DFT results

Q: What does r2SCAN+rVV10//rev-vdW-DF2 give for the reaction Mo((CH3)3CN)2Cl2* → Mo(CH3C(CH2)(CH3)N)((CH3)3CN)Cl2* + H* on Mo(110) precovered with 6.8 N per nm² (supercell area of 1.75 nm²) (remark: the same calculation in rev-vdW-DF2 missed its lab check on clean surfaces' barriers; the surface itself rearranges; the layer rearranges into a higher form than its reference, and a lower one may exist; it may split as it lands)?
A: The activation energy from the adsorbed reactant is 1.16 eV.

Task: estimate the r2SCAN-D4//ωB97X-D3(BJ) result for the gas-phase dissociative electron attachment e⁻ + As(tBu)Cl2 → As(tBu)Cl + Cl⁻ (remark: not checked against measurements).
Answer: thermochemical threshold at 0 K -0.22 eV

Task: estimate the RPBE result for TiRh3 (Pm-3m).
Answer: lattice parameter a 3.874 angstrom
As measured, it has a = 3.845 Å (AuCu3 type).

Q: What does r2SCAN ΔSCF on r2SCAN+rVV10 geometries give for an O atom (bonded to C; 4.2 Å above the adsorbate-free surface's top heavy atom; one of 3 alike) of intact adsorbed Mo(CO)6 on bare Si(100) in the p(2×2) buckled-dimer reconstruction (surface concentration Γ = 0.85 nm⁻²) (remark: its lab check passed, but had no case like this; at best metastable, as a reacted form is lower; less sure, as electrons probably drifted into a level that the hole pulls down)?
A: The O 1s core-level binding energy (CLBE, from the surface's pre-adsorption vacuum level, aligned to one measured peak) is 538.63 eV.

Task: estimate the r2SCAN+rVV10 result for an inhibitor layer of bis(dimethylamino)dimethylsilane (bound by SiMe2(NMe2)2 → SiC4H12N* + C2H6N*) on pristine W(110) (surface cell area 1.48 nm²) (remark: this method missed its lab check on layers' densities and losses).
Answer: saturation coverage θ_sat (filled until no sites remain or further molecules gain over 1.4 eV less than the first) 1.3 molecules per nm²

Task: estimate the DFT-HSE06 result for interstitial Hf in monoclinic HfO2 (P21/c) (charge +1, spin 1/2, about C1 symmetry, nucleus: O with 4 Hf at 2.12 to 2.23 Å, 4.66 Å from the atom with the most spin).
Answer: ¹⁷O A_iso -5.80 MHz, ¹⁷O anisotropic hfi parameter (A∥ − a)/2 -1.92 MHz, ¹⁷O CQ -0.57 MHz, EFG asymmetry parameter η 0.85, atomic spin population (Voronoi partitioning) 0.015 electrons and integrated s spin density inside the atomic PAW sphere 0.001 electrons

Task: estimate the DFT-HSE06 result for O vacancy in a-In₂O₃ (remark: a learned potential made the glass; probably too shallow; leaves out levels buried in the valence band; some of its traps are shallow in r2SCAN, and may ionise in a larger cell).
Answer: standard deviation over sites of the occupied Kohn-Sham defect level, charge 0 0.32 eV

Q: What does LAK on r2SCAN geometries give for an In atom (bonded to 5 O; 2.64 Å from the defect) at an O vacancy holding two H (charge +2; as one H on metal and a hydroxyl; the missing O was bonded to 2 Ga and 1 Zn; nearest metals Ga at 2.0 Å, Zn at 2.1 Å, Ga at 2.5 Å, Ga at 3.1 Å and In at 3.4 Å) in amorphous InGaZnO₄ (a-InGaZnO₄) (remark: such values missed their lab check, which had only other elements; a learned potential made the glass)?
A: The C_Q (e²qQ/h) of ¹¹⁵In is 201 MHz.